compound, space group, system, method, density of states within about 0.2 eV of the Fermi level [states/eV per atom]
CoTi, No. 221, at a pressure of 6 GPa, revPBE, 1.432